DFT results

cubic perovskite barium metasilicate
functional: B3PW91
lowest optical phonon at the zone centre (negative if imaginary): -101.2 cm⁻¹

YCuGe (#186), at the lattice parameters of YAuGe
functional: HSE06
lowest optical phonon at the zone centre (negative if imaginary): 82.21 cm⁻¹

KRb2VO4 (#121), at 2.5 gigapascals
functional: PBEsol
lowest optical phonon at the zone centre (negative if imaginary): 27.64 cm⁻¹
mean electronic relative permittivity: 2.901
long-wavelength refractive index (mean over directions): 1.703
birefringence (extraordinary less ordinary index): -0.020

Sr2CoZnO2Se2 (#156), -1.5% [11-20] uniaxial strain
functional: HSE06
remark: not the ground state
lowest optical phonon at the zone centre (negative if imaginary): 52.86 cm⁻¹